First-principles data

Calculations on fluorine at an interstitial site in B1 magnesium oxide ([defect] = 1×10²⁰ cm⁻³, q = -1, ignoring scattering from mobile carriers) with r2SCAN + T-matrix and Boltzmann transport (remark: this method missed its lab check on dopants that give free carriers; the defect's scattering is probably a little low; may not be converged in the phonon mesh) yield a lattice thermal conductivity at 200 K of 48.2 W/(m K), a lattice thermal conductivity at 400 K of 27.9 W/(m K) and a lattice thermal conductivity at 600 K of 19.1 W/(m K).

Calculations on a molybdenum-for-carbon substitution in 4H-silicon carbide (4H structure, orientationally averaged, 1×10²⁰ neutral defects per cm³, molybdenum relaxed away from the hexagonal carbon site, resembling an interstitial-vacancy complex) with r2SCAN + T-matrix and Boltzmann transport (remark: this method missed its lab check) yield a lattice thermal conductivity at 200 K of 220 W/(m K), a lattice thermal conductivity at 400 K of 103 W/(m K) and a lattice thermal conductivity at 600 K of 72.8 W/(m K).